Crystal; Space group; Theory; Remark; Result
NaAuF4; I4/mcm; r²SCAN; -; electronic permittivity by r2SCAN 2.48
titanium tantalum oxide TiTaO4; Cmmm; r2SCAN+rVV10; -; formation energy -3.17 eV per atom
V3GeN; Cmcm; r²SCAN; -; formation energy -0.80 eV per atom
LuPd2Zn3; P6/mmm; GGA-PBE; -; "density 9.47 g/cm³; energy above competing phases -26 meV/atom; cohesive energy 3.09 eV/atom; states at Fermi level 0.53 per eV per atom"
NaAlVO4F; C2/c; r²SCAN; -; "highest vibration at Γ, without the longitudinal shift 946 cm⁻¹; strongest Raman line between 700 and 1400 cm⁻¹ 923 cm⁻¹; scattering efficiency of the strongest Raman line between 700 and 1400 cm⁻¹ 209.7 10⁻⁹ per cm and steradian; scattering efficiency of all the Raman lines between 700 and 1400 cm⁻¹, longitudinal ones aside 254.4 10⁻⁹ per cm and steradian; share of the strongest Raman line between 700 and 1400 cm⁻¹ in the spectrum's area 44 %"
uranyl sulfate; I-43d; r²SCAN; without LO-TO splitting; highest zone-center phonon frequency 1157 cm⁻¹
ThNiAsN; P4/nmm; r2SCAN+rVV10, for the best-conducting or the mean polarisation; -; energy of the lowest plasmon for the best-conducting or the mean polarisation 1.14 eV
SrAu2Al2 intermetallic; P4/nmm; r²SCAN; -; "width of the hyperbolic range of photon energy 0.00 eV; chroma C* 2; lightness L* 86; redness a* -1; yellowness b* 1; least plasma energy over polarisations 3.35 eV"